1. LaRhAl (P-62m): r2SCAN meta-GGA mean Bader charge (La) 1.32 e, mean Bader charge (Rh) -2.13 e, mean Bader charge (Al) 0.81 e
2. Cr2IrAl2B2 (Cmmm): r2SCAN meta-GGA mean Bader charge (Cr) 0.50 e, mean Bader charge (Ir) -2.85 e, mean Bader charge (Al) 2.13 e, mean Bader charge (B) -1.20 e
3. PtGa2Al8 (C2/m): r2SCAN meta-GGA mean Bader charge (Pt) -4.34 e, mean Bader charge (Ga) -1.30 e, mean Bader charge (Al) 0.87 e
4. CoSc2IrO8 (Cmmm): r2SCAN+U mean Bader charge (Co) 1.75 e, mean Bader charge (Sc) 2.13 e, mean Bader charge (Ir) 2.46 e, mean Bader charge (O) -1.06 e
5. Tl2BiNpS4 (P2/m): r2SCAN+rVV10 mean Bader charge (Tl) 0.60 e, mean Bader charge (Bi) 1.35 e, mean Bader charge (Np) 1.87 e, mean Bader charge (S) -1.11 e
6. Rb3YCl6 (C2/c): r2SCAN+rVV10 mean Bader charge (Rb) 0.87 e, mean Bader charge (Y) 2.17 e, mean Bader charge (Cl) -0.80 e
7. Sr2UO4 (Pbam): r2SCAN+U mean Bader charge (Sr) 1.57 e, mean Bader charge (U) 2.49 e, mean Bader charge (O) -1.41 e
8. CaPtIn (P-62m): r2SCAN meta-GGA mean Bader charge (Ca) 1.40 e, mean Bader charge (Pt) -1.62 e, mean Bader charge (In) 0.22 e
9. LiTlNiF6 (P4_2nm): r2SCAN+U mean Bader charge (Li) 0.93 e, mean Bader charge (Tl) 1.95 e, mean Bader charge (Ni) 1.51 e, mean Bader charge (F) -0.73 e
10. Ti4C2P (Cmcm): r2SCAN meta-GGA mean Bader charge (Ti) 1.47 e, mean Bader charge (C) -2.05 e, mean Bader charge (P) -1.78 e
11. CaNi12P6 (R-3m): r2SCAN meta-GGA mean Bader charge (Ca) 1.48 e, mean Bader charge (Ni) 0.12 e, mean Bader charge (P) -0.48 e
12. Mg2Ir2Ge (Immm): r2SCAN meta-GGA mean Bader charge (Mg) 1.62 e, mean Bader charge (Ir) -1.74 e, mean Bader charge (Ge) 0.25 e